DFT results

- tetragonal ErNbO4 (space group I-4m2, tetragonal), +1.5% biaxial strain in the (001) plane: SevenNet-0 (machine-learned potential) energy relative to the unstrained cell 4.718 meV/atom, mean in-plane stress, positive in tension 3.345 GPa
- CuTe2Cl, two-dimensional structure, +2.4% biaxial strain in its plane: PET-MAD-S 1.6+D3(BJ) (machine-learned potential) energy relative to the unstrained cell 4.592 meV/atom, mean in-plane stress, positive in tension 0.576 N/m
- tetragonal CdHg3Br8 (space group P-42m, tetragonal), +2% biaxial strain in the (001) plane: PET-OMAD-S+D3(BJ) (machine-learned potential) energy relative to the unstrained cell 1.167 meV/atom, mean in-plane stress, positive in tension 0.314 GPa
- monoclinic Ag5CuSn2 (space group Pm, monoclinic), +3% biaxial strain in the (001) plane, other dimensions held: PET-OMat-S (machine-learned potential) energy relative to the unstrained cell 15.21 meV/atom, mean in-plane stress, positive in tension 4.038 GPa